DFT results

MoMnFe (R-3m) was studied in DFT-r2SCAN, where its molybdenum 4d occupation number per atom equals 5.4, its mean energy of the filled molybdenum 4d states measured from the Fermi level equals -2.36 eV, its manganese 3d occupation number per atom equals 5.7, its mean energy of the filled manganese 3d states measured from the Fermi level equals -2.83 eV, its iron 3d occupation number per atom equals 6.8 and its mean energy of the filled iron 3d states measured from the Fermi level equals -2.61 eV.

MgZn2-type UNi2 was studied in DFT-r2SCAN, where its uranium 6d occupation number per atom equals 3.2, its mean energy of the filled uranium 6d states measured from the Fermi level equals -3.09 eV, its uranium 5f occupation number per atom equals 2.9, its mean energy of the filled uranium 5f states measured from the Fermi level equals -1.15 eV, its nickel 3d occupation number per atom equals 8.7 and its mean energy of the filled nickel 3d states measured from the Fermi level equals -2.40 eV.

Within DFT-r2SCAN, Ac5Bi2O10Cl (C2/m) is found to have an E(VB) − E(VB−1) of 0.02 eV.

TiNbCu (P4/nmm) was studied in DFT-r2SCAN, where its titanium 3d occupation number per atom equals 2.9, its mean energy of the filled titanium 3d states measured from the Fermi level equals -1.55 eV, its niobium 4d occupation number per atom equals 4.4, its mean energy of the filled niobium 4d states measured from the Fermi level equals -1.72 eV, its copper 3d occupation number per atom equals 9.7 and its mean energy of the filled copper 3d states measured from the Fermi level equals -3.37 eV.

Within DFT-r2SCAN, Na6TlF12 (R-3) is found to have an effective mass of holes in the a–b plane of 5.2 mₑ and a hole effective mass along the c axis of 10 mₑ.

Within DFT-r2SCAN, Ga6Al7 (C2/m) is found to have an absorptive part of the interband relative permittivity at 3 eV of 6.4 and an absorptive part of the interband relative permittivity at 5 eV of 1.4.

CoIr (Cm) was studied in DFT-r2SCAN, where its DOS at the Fermi level (SOC included) equals 0.91 per eV per atom and its cohesive energy with SOC equals 5.49 eV atom⁻¹.

Within DFT-r2SCAN, V6Mo5Si (Immm) is found to have an atomic volume of 14 Å3/atom.

Within r2SCAN+rVV10, Ag2PbSnBr6 (R-3) is found to have a DOS-weighted average of E − E_VBM over occupied Sn 5s states of -5.30 eV, a tin 5p occupation number per atom of 1.5, a bromine 4p occupation number per atom of 5.4 and a DOS-weighted average of E − E_VBM over occupied Br 4p states of -2.70 eV.

Hf2MoB2 (Immm) was studied in DFT-r2SCAN, where its hafnium 5d occupation number per atom equals 2.9, its mean energy of the filled hafnium 5d states measured from the Fermi level equals -2.47 eV, its molybdenum 4d occupation number per atom equals 5.3, its mean energy of the filled molybdenum 4d states measured from the Fermi level equals -2.26 eV, its boron 2p occupation number per atom equals 2.5 and its mean energy of the filled boron 2p states measured from the Fermi level equals -3.32 eV.

YV2Co2 (I4/mmm) was studied in DFT-r2SCAN, where its real part ε_1 of the complex permittivity for 633 nm light equals 4.1 and its imaginary permittivity ε″ at 633 nm equals 23.

HgCd4F10 (R-3m) was studied in DFT-r2SCAN, where its average atomic basin volume of mercury from Bader analysis equals 17.0 Å3, its average atomic basin volume of cadmium from Bader analysis equals 13.7 Å3 and its average atomic basin volume of fluorine from Bader analysis equals 12.7 Å3.